Calculated properties

formula & symmetry & system & method & result \\
\hline
ZnSiO₃ ilmenite & - & gold-on-silicon substitution, 1 out of 8 & PBEsol & calculated gap between filled and empty levels 0.489 eV \\
tetragonal MgLi₂GeS₄ & I-4, No. 82 & - & mTASK & calculated widest gap near the Fermi level 4.436 eV; calculated gap between filled and empty levels 4.436 eV \\